First-principles data

Within MACE-MPA-0+D3(BJ) (machine-learned potential), rhombohedral BaSrSe2O8 [R-3] (remark: without LO-TO splitting) is found to have a highest zone-center phonon of 843 cm⁻¹.
Within r²SCAN, Ba2IrZnN [P4/mmm] (remark: without LO-TO splitting) is found to have a highest zone-center phonon of 791 cm⁻¹.
Ag4SiGeSe6 [Cm] (on the lattice of Ag4SiGeS6) was studied in r²SCAN (remark: without LO-TO splitting), where its highest zone-center phonon equals 505 cm⁻¹.
Within MACE-MPA-0 (machine-learned potential), monoclinic CsRbThSnS4 [P2/m] (remark: without LO-TO splitting) is found to have a highest zone-center phonon of 275 cm⁻¹.